Computed values

Compound & Symmetry & Theory & Average Drude plasma frequency [eV] \\
\hline
orthorhombic Zr3InN & Cmcm, #63 & r2SCAN, from the Fermi surface & 3.55 \\
tetragonal Mn3Co4Si & I4/mmm, #139 & r2SCAN, from the Fermi surface & 2.83 \\